CsAgHfCl6 in P-31c; r²SCAN with spin–orbit coupling; valence spin splitting: 0.00 meV; valence spin splitting coefficient α: 0.00 eV Å; conduction spin splitting: 0.00 meV; conduction spin splitting coefficient α: 0.00 eV Å
orthorhombic strontium magnesium tin sulfide (Sr2MgSnS5) in Cmc21; r²SCAN with spin–orbit coupling; valence spin splitting: 5 meV; valence spin splitting coefficient α: 0.20 eV Å; conduction spin splitting: 0.00 meV; conduction spin splitting coefficient α: 0.06 eV Å
KP4N7 in Pmn21; r²SCAN with spin–orbit coupling; valence spin splitting: 0.00 meV; conduction spin splitting: 0.00 meV
orthorhombic Bi(TeO3)F in Pca21; r²SCAN with spin–orbit coupling; valence spin splitting: 13 meV; conduction spin splitting: 140 meV; conduction spin splitting coefficient α: 1.0 eV Å
orthorhombic K4HCl3 in Cmmm; r²SCAN with spin–orbit coupling; valence spin splitting: 0.00 meV; valence spin splitting coefficient α: 0.00 eV Å; conduction spin splitting: 0.00 meV; conduction spin splitting coefficient α: 0.00 eV Å
monoclinic cadmium zinc oxide (CdZnO2) in Cm; r²SCAN with spin–orbit coupling; valence spin splitting: 11 meV; conduction spin splitting: 0.00 meV
Rb2ScGaBr6 in R-3; r²SCAN with spin–orbit coupling; valence spin splitting: 0.00 meV; valence spin splitting coefficient α: 0.00 eV Å; conduction spin splitting: 0.00 meV; conduction spin splitting coefficient α: 0.00 eV Å
AgCu2TaS4 in P-42m; r²SCAN with spin–orbit coupling; valence spin splitting: 0.00 meV; valence spin splitting coefficient α: 0.08 eV Å; conduction spin splitting: 18 meV; conduction spin splitting coefficient α: 0.28 eV Å
orthorhombic strontium niobium oxide (SrNb2O4) in Pbcm; r²SCAN with spin–orbit coupling; valence spin splitting: 0.00 meV; valence spin splitting coefficient α: 0.00 eV Å; conduction spin splitting: 0.00 meV; conduction spin splitting coefficient α: 0.00 eV Å
orthorhombic rubidium titanium oxide (Rb2TiO3) in Cmce; r²SCAN with spin–orbit coupling; valence spin splitting: 0.00 meV; valence spin splitting coefficient α: 0.00 eV Å; conduction spin splitting: 0.00 meV; conduction spin splitting coefficient α: 0.00 eV Å
monoclinic RbPH2 in C2/c; r²SCAN with spin–orbit coupling; valence spin splitting: 0.00 meV; valence spin splitting coefficient α: 0.00 eV Å; conduction spin splitting: 0.00 meV; conduction spin splitting coefficient α: 0.00 eV Å
Ba2LaAg5S6 in C2/m; r²SCAN with spin–orbit coupling; valence spin splitting: 0.00 meV; valence spin splitting coefficient α: 0.00 eV Å; conduction spin splitting: 0.00 meV; conduction spin splitting coefficient α: 0.00 eV Å